{"compound": "potassium cerium silver sulfide (K2CeAg2S4)", "space_group": "#12", "method": "PET-OMat-S (machine-learned potential)", "bulk modulus [GPa]": 34}
{"compound": "scandium indium gallium nitride (Sc2InGa2N5)", "space_group": "#12", "method": "PET-OMat-S (machine-learned potential)", "bulk modulus [GPa]": 188}
{"compound": "ordered Nb2W0.5Mo2.5", "space_group": "#123", "method": "SevenNet-0 (machine-learned potential)", "bulk modulus [GPa]": 227}
{"compound": "Zr-Zn-In compound Zr2ZnIn", "space_group": "#139", "method": "DFT-PBEsol", "bulk modulus [GPa]": 107}